* Fr5CuO2Te in P4/mmm, -1% biaxial strain in the (110) plane: GGA-PBEsol (remark: without LO-TO splitting) top zone-centre optical mode 610 cm^-1
* Ir2CuZn in P4mm, +1.5% uniaxial strain along [100]: r²SCAN (remark: without LO-TO splitting) top zone-centre optical mode 224 cm^-1
* ZnMgO2 in P4/mmm, pressure: 5 GPa: GGA-PBEsol (remark: without LO-TO splitting) top zone-centre optical mode 518 cm^-1
* weberite-type TaLa3O7, +1% strain along [100], no Poisson relaxation: r²SCAN (remark: without LO-TO splitting) top zone-centre optical mode 842 cm^-1